Simulation summary

gas-phase dissociative ionization e⁻ + OiPr → Me2CO + H⁺ + 2 e⁻, parent molecule: isopropoxyl radical by CCSD(T)//ωB97X-D3(BJ) (remark: not checked against measurements) => thermochemical onset at 0 K 14.03 eV